K2BC3N3 in Fdd2, (010) surface, 13.3 Å film by r²SCAN+rVV10 -> theoretical energy gap 2.62 eV
BaIr$_{2}$Sn$_{2}$ in Fddd, No. 70 by MS0 -> theoretical energy gap 0.00 eV